DFT results

crystal	space group	theory	result	experiment
Ga4O3(AsO4)2	No. 1	r2SCAN+D4	density 4.23 g/cm³	-
Fe5CoNi4	No. 83	r²SCAN	density 8.45 g/cm³; energy above competing phases 50 meV/atom; cohesive energy 4.75 eV/atom; states at Fermi level 0.72 per eV per atom	-
Tl2La2GeSiO8	P21	r²SCAN	density 7.29 g/cm³; energy above competing phases 14 meV/atom; cohesive energy 5.71 eV/atom	-
LiVS2	No. 157	r2SCAN+rVV10	density 3.26 g/cm³; energy above competing phases -27 meV/atom; cohesive energy 4.56 eV/atom	-
Cu3W2O9	No. 62	r2SCAN+U	density 5.96 g/cm³; energy above competing phases 49 meV/atom	-
r-BN	-	r²SCAN	density 2.22 g/cm³; energy above competing phases -1220 meV/atom; cohesive energy 6.87 eV/atom	density 2.25 g/cm³ (rhombohedral); BN (phase not stated): cohesive energy 6.68 eV per atom (heats of formation)
PbCuOSe	No. 139	r²SCAN	density 7.33 g/cm³; energy above competing phases 35 meV/atom; cohesive energy 3.72 eV/atom; states at Fermi level 0.36 per eV per atom	-
LiAlW7Si13N28	No. 146	r²SCAN	density 6.35 g/cm³; energy above competing phases 29 meV/atom; cohesive energy 6.21 eV/atom	-
BaNb3O8	Amm2	r²SCAN	density 5.44 g/cm³; energy above competing phases 84 meV/atom; cohesive energy 6.63 eV/atom; states at Fermi level 0.24 per eV per atom	-
HBO2	No. 9	r²SCAN	density 2.58 g/cm³; cohesive energy 5.51 eV/atom	HBO2 (metaborite, cubic, P-43n): density 2.47 g/cm³
ordered Li2HfW0.125Mo0.875O6	No. 1	r2SCAN+U	density 6.17 g/cm³; energy above competing phases 88 meV/atom	-
Ge2SiN4	No. 11	r²SCAN	density 4.65 g/cm³; energy above competing phases 9 meV/atom; cohesive energy 5.01 eV/atom	-
Lu2PtC	Cmcm	r2SCAN+rVV10	density 13.28 g/cm³; energy above competing phases 120 meV/atom; cohesive energy 6.58 eV/atom; states at Fermi level 0.30 per eV per atom	-
Ta3Rh3Sb4	No. 220	r²SCAN	density 11.70 g/cm³; energy above competing phases 301 meV/atom; cohesive energy 5.25 eV/atom	-
LiCuSb	No. 186	r²SCAN	density 5.89 g/cm³; energy above competing phases 43 meV/atom; states at Fermi level 0.56 per eV per atom	-
Si11As4	No. 115	r²SCAN	density 3.21 g/cm³; cohesive energy 4.21 eV/atom	-
Bi2O2(TeO3)	No. 39	r2SCAN+rVV10	density 7.97 g/cm³; energy above competing phases -14 meV/atom; cohesive energy 4.06 eV/atom	density 7.78 g/cm³ (smirnite, specific gravity)
LiSc2CoC4	No. 71	r²SCAN	density 4.01 g/cm³; cohesive energy 5.87 eV/atom; states at Fermi level 0.242 per eV per atom	-
HfOCl2	No. 71	r2SCAN+rVV10	density 5.12 g/cm³; energy above competing phases 169 meV/atom; cohesive energy 5.67 eV/atom	-
ZrTi6N7	No. 148	r²SCAN	density 5.71 g/cm³; energy above competing phases 31 meV/atom; cohesive energy 6.72 eV/atom; states at Fermi level 0.34 per eV per atom	-
Zr3Be2Ge2	No. 71	r²SCAN	density 6.33 g/cm³; energy above competing phases -40 meV/atom; cohesive energy 5.38 eV/atom; states at Fermi level 0.32 per eV per atom	-
LiBaMgGaS4	No. 82	r²SCAN	density 3.30 g/cm³; energy above competing phases 30 meV/atom; cohesive energy 4.09 eV/atom	-
PbTh7O16	Fm-3m	HSE	density 10.12 g/cm³; energy above competing phases 64 meV/atom	-
Tb2YN	No. 164	r²SCAN	density 7.23 g/cm³; energy above competing phases 99 meV/atom; states at Fermi level 0.77 per eV per atom	-